First-principles data

Within DFT (LDA), the neutral cobalt self-interstitial (Coᵢ) in tetragonal YCoGa₅ intermetallic (P4/mmm) (28-atom supercell) is found to have an electronic density of states near the Fermi level (within about 0.4 eV) of 0.409 states/eV per atom. Tungsten on the tantalum site (W_Ta) in rhombohedral vanadium tantalum carbide VTaC₂ (R-3m) (sublattice concentration 1/7) was studied in WC, where its electronic density of states near the Fermi level (within about 0.4 eV) equals 0.417 states/eV per atom. Within AM05, a neutral titanium-on-silicon antisite defect (Ti_Si) (site 1 of 4) in orthorhombic ordered Hf₀.₅Ti₀.₅Si₂ (Amm2) (30-atom supercell) is found to have an electronic density of states near the Fermi level (within about 0.4 eV) of 0.293 states/eV per atom. Hafnium on the zirconium site (Hf_Zr) in rhombohedral ordered Zr₀.₅Ti₀.₅N (R-3m) (sublattice concentration 1/7) was studied in DFT (LDA), where its electronic density of states near the Fermi level (within about 0.4 eV) equals 0.382 states/eV per atom. Within DFT (PBE), a neutral vacant nitrogen site (Va_N) (site 4 of 4) in monoclinic titanium niobium nitride Ti₅Nb₂N₇ (C2/m) (42-atom supercell) is found to have an electronic density of states near the Fermi level (within about 0.4 eV) of 0.434 states/eV per atom. triclinic MgZn₃Cd₆In₆ intermetallic (P1) was studied in DFT (PBEsol), where its electronic density of states near the Fermi level (within about 0.4 eV) equals 0.350 states/eV per atom. In substituting for Si (next to 3 Mo, 5 Si and 2 W) in W2MoSi6 (Fmmm) (1 in 18) was studied in DFT (PBEsol), where its electronic density of states near the Fermi level (within about 0.4 eV) equals 0.204 states/eV per atom. Niobium on the zirconium site (Nb_Zr) in orthorhombic ordered Hf₀.₇₅Zr₀.₂₅ (Pmm2) (25% Nb substitution) was studied in DFT (PBEsol), where its electronic density of states near the Fermi level (within about 0.4 eV) equals 1.018 states/eV per atom. hexagonal NaLi₅ intermetallic (P-62m) was studied in DFT (LDA), where its electronic density of states near the Fermi level (within about 0.4 eV) equals 0.478 states/eV per atom, its direction-averaged Drude plasma frequency equals 5.890 eV, its unscreened plasma energy in the basal plane equals 5.851 eV, its unscreened plasma frequency along c equals 5.969 eV, its orientationally averaged ρλ figure of merit equals 11.10 10⁻¹⁶ Ω m² and its ρλ perpendicular to the c-axis equals 11.14 10⁻¹⁶ Ω m². In substituting for Mo (site 2 of 2) in ZrNbMo2S8 (P3m1) (1 in 6) was studied in vdW-DF-C09, where its electronic density of states near the Fermi level (within about 0.4 eV) equals 0.408 states/eV per atom. Within DFT (PBEsol), Cl substituting for Se in a sheet of NbWS3Se (16.7% Cl) is found to have an electronic density of states near the Fermi level (within about 0.4 eV) of 0.427 states/eV per atom. hexagonal Ru₃Pt intermetallic (P-6m2) (-1% biaxial strain in the (0001) plane) was studied in DFT (PBE), where its electronic density of states near the Fermi level (within about 0.4 eV) equals 1.020 states/eV per atom. cubic strontium platinum silicide SrPtSi (P2₁3) was studied in DFT (PBEsol), where its electronic density of states near the Fermi level (within about 0.4 eV) equals 0.251 states/eV per atom. Within r2SCAN+rVV10, V substituting for Cr in HfZrCrN3 (P3m1) (1 in 6) is found to have an electronic density of states near the Fermi level (within about 0.4 eV) of 0.247 states/eV per atom, a spin polarisation in the vicinity of the Fermi level of -6.13 %, a net spin magnetisation per cell of 0.120 μB and a largest local magnetic moment (spin contribution) of 2.223 μB. ZrNi2 (Fd-3m) was studied in DFT (PBE), where its electronic density of states near the Fermi level (within about 0.4 eV) equals 1.020 states/eV per atom. Within DFT (r2SCAN), a neutral vacant titanium site (Va_Ti) (site 1 of 3) in rhombohedral Ti₃NbCN₃ (R3m) (32-atom supercell) is found to have an electronic density of states near the Fermi level (within about 0.4 eV) of 0.352 states/eV per atom. Within LAK, a neutral vacant oxygen site (Va_O) (site 3 of 3) in orthorhombic Fe₄O₃F₅ (Amm2) (24-atom supercell) is found to have an electronic density of states near the Fermi level (within about 0.4 eV) of 0.341 states/eV per atom, a spin polarisation in the vicinity of the Fermi level of -5.96 %, a net spin magnetisation per cell of 0.800 μB and a largest local magnetic moment (spin contribution) of 3.944 μB. Zn substituting for Ni in FeCoNi (I4mm) (20% Zn) was studied in DFT (PBE), where its electronic density of states near the Fermi level (within about 0.4 eV) equals 1.060 states/eV per atom, its spin polarisation in the vicinity of the Fermi level equals -54.88 %, its net spin magnetisation per cell equals 22.73 μB and its largest local magnetic moment (spin contribution) equals 2.567 μB. Within DFT (LDA), hexagonal Ni₂CuIn intermetallic (P-6m2) is found to have an electronic density of states near the Fermi level (within about 0.4 eV) of 0.742 states/eV per atom. Within r2SCAN+rVV10, neutral interstitial oxygen (Oᵢ) in monoclinic iridium platinum palladium silicide IrPtPd₂Si₄ (Pm) (32-atom supercell) is found to have an electronic density of states near the Fermi level (within about 0.4 eV) of 0.190 states/eV per atom. Within DFT (PBE), arsenic on the silicon site (As_Si) (next to 2 Si and 8 Ta) in monoclinic tantalum tungsten silicide Ta₃WSi₂ (C2) (12.5% As substitution) is found to have an electronic density of states near the Fermi level (within about 0.4 eV) of 0.644 states/eV per atom. A neutral vacant silicon site (Va_Si) (site 5 of 6) in rhombohedral ordered Sn₀.₂Ge₀.₂Si₀.₆ (R3m) (30-atom supercell) was studied in DFT (r2SCAN), where its electronic density of states near the Fermi level (within about 0.4 eV) equals 0.200 states/eV per atom. A neutral Al-on-In antisite in InAlPSb (R3m) (28-atom cell) was studied in DFT (LDA), where its electronic density of states near the Fermi level (within about 0.4 eV) equals 0.088 states/eV per atom. Neutral interstitial hydrogen (Hᵢ) in trigonal HfTh₃Pd₁₂ intermetallic (P-3m1) (32-atom supercell) was studied in DFT (PBEsol), where its electronic density of states near the Fermi level (within about 0.4 eV) equals 0.246 states/eV per atom. Within DFT (PBE), inverse perovskite Sc₃AlN is found to have an electronic density of states near the Fermi level (within about 0.4 eV) of 0.428 states/eV per atom. Zr6CN3 (R3) was studied in DFT (LDA), where its electronic density of states near the Fermi level (within about 0.4 eV) equals 0.543 states/eV per atom. Within PW91, silicon on the aluminum site (Si_Al) (site 1 of 3) in rhombohedral Ti₂Al₅ intermetallic (R-3m) (20% Si substitution) is found to have an electronic density of states near the Fermi level (within about 0.4 eV) of 0.674 states/eV per atom. Carbon on the boron site (C_B) in perovskite-type ScRh₃B (12.5% C substitution) was studied in DFT (PBEsol), where its electronic density of states near the Fermi level (within about 0.4 eV) equals 0.502 states/eV per atom. cubic ordered Ge₀.₁₂₅Sn₀.₈₇₅ (P-43m) was studied in RPBE, where its electronic density of states near the Fermi level (within about 0.4 eV) equals 0.104 states/eV per atom. Within DFT (PBE), tetragonal Y₂PtZn intermetallic (P4/mmm) is found to have an electronic density of states near the Fermi level (within about 0.4 eV) of 0.621 states/eV per atom. Within DFT (PBE), Sr2FePtO6 (P4/mmm) is found to have an electronic density of states near the Fermi level (within about 0.4 eV) of 0.413 states/eV per atom, a spin polarisation in the vicinity of the Fermi level of -20.53 % and a largest local magnetic moment (spin contribution) of 2.982 μB. Within DFT (r2SCAN), tantalum on the titanium site (Ta_Ti) in orthorhombic HfTiGe₂Si₂ (F222) (sublattice concentration 1/6) is found to have an electronic density of states near the Fermi level (within about 0.4 eV) of 0.301 states/eV per atom.